Simulation summary

## AgInSe2 (silver indium selenide) in R-3m, #166, Pb-on-In substitution, substitution level 1/7
HSE06 results
remark: doubtful: it includes the strain energy of another functional's geometry
substitution energy: 0.7 eV